SiCl2* dissociation to SiCl* + Cl* at the (211) surface of rhodium by rev-vdW-DF2 (remark: this method missed its lab check) -> barrier height from the adsorbed reactant to the transition state 0.02 eV, TS energy vs. gas-phase reactant -3.84 eV
reaction Ru(C6H6)* → Ru(cyclo[CCHCHCHCHCH])* + H* on Ru(10-11) by r2SCAN+rVV10//rev-vdW-DF2 (remark: the same calculation in rev-vdW-DF2 missed its lab check) -> barrier height from the adsorbed reactant to the transition state 0.80 eV